## amorphous MoO3 with 4.1 OH/nm² (model of the native oxide on Mo), MoO2Cl2 adsorbed on a full inhibitor layer of bis(dimethylamino)dimethylsilane (bound by SiMe2(NMe2)2 + H* → SiC4H12N* + C2H7N; 2.0 per nm²), 1.46 nm² of surface per supercell
rev-vdW-DF2//r2SCAN+rVV10 results
remark: not checked against measurements; one patch of a glass that a learned potential made
molecular adsorption energy (negative if bound): -0.61 eV

## amorphous HfO2 with 6.7 OH per nm², reaction Hf(NO3)4 → Hf(NO3)3* + NO3* at a full inhibitor layer of acetic acid (bound by AcOH + OH* → C2H3O2* + H2O; 6.7 per nm²), less one molecule per cell,, 1.19 nm² cell
r2SCAN+rVV10 results
remark: not checked against measurements; an unconfirmed saddle; one patch of a glass that a learned potential made
transition-state energy (relative to the separated reactants): 0.07 eV
activation barrier (from the adsorbed state): 1.71 eV
shift of the transition-state energy by the inhibitor (inhibited less uninhibited surface, each at its best site): 2.35 eV

## OH-terminated amorphous SiO2 (4.1 OH nm⁻²), reaction O-H* + Al(iBu)3 → O-Al(iBu)2* + isobutane (Al(iBu)3 = triisobutylaluminium) at a full inhibitor layer of (dimethylamino)trimethylsilane (bound by SiMe3(NMe2) + H* → SiC3H9* + C2H7N; 2.8 per nm²), 1.45 nm² of surface per supercell
HSE06-D3(BJ)//r2SCAN+rVV10 results
remark: not checked against measurements; one patch of a glass that a learned potential made; the slab has a lower form
transition-state energy (relative to the separated reactants): 1.10 eV
activation barrier (from the adsorbed state): 1.91 eV
shift of the transition-state energy by the inhibitor (inhibited less uninhibited surface, each at its best site): 2.21 eV
reaction energy (from the separated reactants to the adsorbed products): -1.88 eV
reaction energy (from the separated reactants to the separated products): -1.43 eV

## TiN(100) (clean surface), reaction HfCl4 → HfCl3* + Cl* at a full inhibitor layer of acetylacetone (enol) (bound by Hacac → C5H7O2* + ½ H2; 3.4 per nm²), in-plane cell area 1.78 nm², pressure of the gas 10 Pa
transition-state theory on r2SCAN+rVV10 results
remark: not checked against measurements; from a constrained structure, not a true saddle; the top may be a constrained point on the way into the layer; with estimated vibrations
Arrhenius activation energy of the reaction from the adsorbed state (250 °C): 0.74 eV
log10 of the rate constant of the reaction from the adsorbed state in s⁻¹ (250 °C): 4.5
log10 of the reverse rate constant in s⁻¹ (250 °C): 8.3
log10 of the forward rate per site in s⁻¹, ignoring the reverse reaction (250 °C): -5.2

## Ru(10-10) (clean surface), reaction Hf(NMe2)4 → Hf(NMe2)3* + NMe2* (Hf(NMe2)4 = tetrakis(dimethylamido)hafnium) at a full inhibitor layer of (dimethylamino)trimethylsilane (bound by SiMe3(NMe2) → SiC5H14N* + ½ H2; 2.2 per nm²), in-plane cell area 0.92 nm², pressure of the gas 10 Pa
transition-state theory on r2SCAN+rVV10 results
remark: not checked against measurements; an unconfirmed saddle; crowded by its periodic images; its electronic state is in doubt; r2SCAN+rVV10's magnetism here may be an artefact; the inhibitors move aside, over an unknown barrier; the product can fall back, so it assumes a further step that takes 1 s; with estimated vibrations
log10 of the net rate per site in s⁻¹, ignoring competing reactions (150 °C): -29.7
log10 of the net rate per site in s⁻¹, ignoring competing reactions (250 °C): -27.8
log10 of the net rate per site in s⁻¹, ignoring competing reactions (350 °C): -26.5

## W(110) (clean surface), reaction C4H10N* + H2 → BuNH2 + H* at a full inhibitor layer of butylamine (bound by BuNH2 → C4H10N* + ½ H2; 6.1 per nm²), 1.48 nm² of surface per supercell
optB88-vdW//r2SCAN+rVV10 results
remark: r2SCAN+rVV10 missed its lab check on layers' densities and losses
reaction energy (from the separated reactants to the adsorbed products): 0.35 eV
reaction energy (from the separated reactants to the separated products): 0.68 eV
desorption energy of the gaseous product: 0.33 eV

## Cu(111) (clean surface), reaction C5H9O2* → C4H9* + CO2 at a full inhibitor layer of pivalic acid (bound by tBuCOOH → C5H9O2* + ½ H2; 3.4 per nm²), 1.48 nm² of surface per supercell
transition-state theory on rev-vdW-DF2//r2SCAN+rVV10 results
remark: r2SCAN+rVV10 missed its lab check on layers' densities and losses; faster ways of decomposing weren't searched; with estimated vibrations
log10 of the net rate per site in s⁻¹, ignoring competing reactions (150 °C): -19.4
log10 of the net rate per site in s⁻¹, ignoring competing reactions (250 °C): -13.2
log10 of the net rate per site in s⁻¹, ignoring competing reactions (350 °C): -8.9
log10 of the net rate per site in s⁻¹, ignoring competing reactions (450 °C): -5.9

## a-Si3N4 with 4.3 NH2/nm² and 4.3 NH/nm², reaction N-H* + MoCl5 → N-MoCl4* + HCl at a full inhibitor layer of phenol (bound by phenol → C6H5O* + H*; 1.7 per nm²), less one molecule per cell,, in-plane cell area 1.16 nm², pressure of the gas 10 Pa
transition-state theory on HSE06-D3(BJ)//r2SCAN+rVV10 results
remark: not checked against measurements; its edge-sharing tetrahedra may be unusually reactive; one patch of a glass that a learned potential made; the slab has a lower form; with estimated vibrations
log10 of the reverse rate constant in s⁻¹ (400 °C): 8.7
log10 of the reaction probability per collision (400 °C): 0.0